## cubic Ta2NbMo (Fm-3m)
r²SCAN results
states at Fermi level with spin-orbit coupling: 1.08 per eV per atom

## tetragonal Y5Ni2Zn (I4/mcm)
r²SCAN results
mean Bader charge (Y): 1.26 e
mean Bader charge (Ni): -2.06 e
mean Bader charge (Zn): -2.12 e

## RbMg3CdSb3 (Pmm2)
r2SCAN+rVV10 results
formation energy: -0.52 eV per atom

## tetragonal Mg4HfAu5 (P4/mmm)
r²SCAN results
resistivity times mean free path along worst axis: 15.1 ×10⁻¹⁶ Ω m²
spin polarisation of current: -4 %

## tetragonal MgHf12In3 (P4/mmm)
r²SCAN results
width of hyperbolic range: 0.00 eV
mean interband ε2 from 800 to 2500 nm: 50

## Sc3Ni8Sn (R3m)
r²SCAN results
plasma frequency: 2.68 eV
rms Fermi velocity: 2.12 ×10⁵ m/s
resistivity times mean free path: 15.4 ×10⁻¹⁶ Ω m²
lowest plasma frequency: 2.33 eV
highest plasma frequency: 2.84 eV
resistivity times mean free path along best axis: 13.9 ×10⁻¹⁶ Ω m²

## NiNCl2 (C2/m)
r2SCAN+U+rVV10 results
volume: 22.8 Å³ per atom

## rhombohedral PdPtAu2 (R3m)
r²SCAN results
remark: metallic, and in good metals electrons carry most of the heat
bulk over shear modulus: 4.28
longitudinal sound speed: 3.74 km/s
transverse sound speed: 1.58 km/s
mean sound speed: 1.79 km/s
Debye temperature: 210 K
minimum lattice thermal conductivity: 0.60 W/(m K)